Calculated properties

At the HSE12s level, a slab model of the (010) surface of Sc₂ZrNiAu₂Al₃ (approximately 12 Å in thickness, {10-10}-oriented in the parent hexagonal frame, mercury in place of the outermost gold) shows an electronic DOS in a window of about ±0.2 eV centered on the Fermi energy of 0.441 states/eV per atom. At the HISS+SOC level, a monoclinic Sc₃PTe(010) slab in #11 (5.8 Å thin film) shows an electronic DOS in a window of about ±0.2 eV centered on the Fermi energy of 0.564 states/eV per atom. At the DFT (r2SCAN) level, the (010) surface of SrZnSn2 in P21/m (6.8 Å film) shows an electronic DOS in a window of about ±0.2 eV centered on the Fermi energy of 0.561 states/eV per atom. At the DFT (PBEsol) level, a slab model of the (100) surface of TiNiSi₂ (around 11 Å in thickness, indices relative to the ordered structure's axes, outermost Ti exchanged for Ta) shows an electronic DOS in a window of about ±0.2 eV centered on the Fermi energy of 0.661 states/eV per atom.